First-principles data

Compound; Theory; Remark; Adatom hop rate per path along the easy diffusion direction at 25 °C [s⁻¹]; Adatom hop rate per path along the easy diffusion direction at 100 °C [s⁻¹]; Adatom hop rate per path along the easy diffusion direction at 250 °C [s⁻¹]; Adatom hop rate per path along the easy diffusion direction at 400 °C [s⁻¹]
a single Cu adatom on Cu(111) with Si in a quarter of its top layer; transition-state theory on r2SCAN+rVV10; "not checked against measurements; the added element's arrangement is assumed"; 4.1e+08; 2.4e+09; 1.7e+10; 5.2e+10